First-principles data

According to TM, a neutral vacant Sb site in SnAgSb (F4̄3m) (24-atom cell, from the pure elements) (remark: doubtful: the cell isn't fully relaxed) has an E_form of 1.10 eV.

At the PBEsol level, a neutral As-on-Mg antisite in Mg2Pd3As2 (C2/m) (28-atom cell, from the pure elements) shows an E_form of 1.32 eV.

At the HSE06 level, a neutral vacant K site (14-fold site) in Li₂K₂SSe (P4mm) (24-atom cell, from the pure elements) (remark: doubtful: it includes the strain energy of another functional's geometry) shows an E_form of 3.16 eV.

At the BEEF-vdW level, a neutral As-on-N antisite (next to 3 Ga and 1 In) in InGa3N2As2 (Pm) (32-atom cell, from the pure elements) (remark: doubtful: it includes the strain energy of another functional's geometry) shows an E_form of -0.34 eV.